We ran r2SCAN ΔSCF on r2SCAN+rVV10 geometries on a surface O atom (bonded to 4 La; 0.9 Å below the adsorbate-free surface's top heavy atom) beside reacted HCl (split into Cl (on La) and H (on O)) on bare hexagonal La2O3(0001) (coverage 0.83 per nm²) (remark: its lab check passed, but had no case like this; the substrate's O line converged slowly; other products may be lower; a little less sure, as it converged slowly) and found that its O 1s relative binding energy (substrate line set to zero) is -0.13 eV and its final-state relaxation term in BE(O 1s) − BE(substrate O 1s) is 0.14 eV. When gaseous HNsBu2 (name: di-sec-butylamine) is calculated with binary-encounter-Bethe (BEB) theory on G0W0 levels//ωB97X-D3(BJ) (remark: not checked against measurements), the Maxwellian electron-impact ionization rate coefficient at Te = 2 eV is 5.4e-16 m³/s, the Maxwellian electron-impact ionization rate coefficient at Te = 3 eV is 4.6e-15 m³/s, the Maxwellian electron-impact ionization rate coefficient at Te = 5 eV is 3.2e-14 m³/s and the Maxwellian electron-impact ionization rate coefficient at Te = 10 eV is 1.8e-13 m³/s. When Cu diffusion along the Σ9 (221)[1-10] symmetric tilt grain boundary in fcc Ir is calculated with DFT-PBEsol (remark: the same calculation in r2SCAN missed its lab check), the migration energy of the Cu–vacancy pair on Ir sites along [11̄0] is 1.46 eV, the migration energy of the Cu–vacancy pair on Ir sites along [114̄] is 1.59 eV, the migration energy of the Cu interstitial or interstitialcy along [11̄0] is 1.24 eV and the migration energy of the Cu interstitial or interstitialcy along [114̄] is 3.37 eV. When an intermediate in the gas-phase formation of InBrCl₂ and BBr₂Cl from InCl₃ and BBr₃ via ligand exchange (in the singlet state, with the new bonds and those yet to be cleaved) is calculated with ωB97X-D3(BJ), the B-Cl internuclear distance for the bond formed in going from reactants to products is 1.93 Å and the Mayer bond order of the B–Cl bond formed in the reaction is 0.89.